Formula & Space group & Method & Atomic volume [A^3/atom] \\
\hline
V$_4$Ti$_2$O$_9$ & No. 2 & r²SCAN+U & 10.3 \\
Al$_5$Mn$_{24}$ & No. 217 & r2SCAN meta-GGA & 13.5 \\
In$_2$ZnTe$_4$ & No. 82 & r²SCAN+rVV10 & 33.6 \\
Al$_2$Cu$_2$Se$_3$S & No. 5 & r²SCANh & 20.7 \\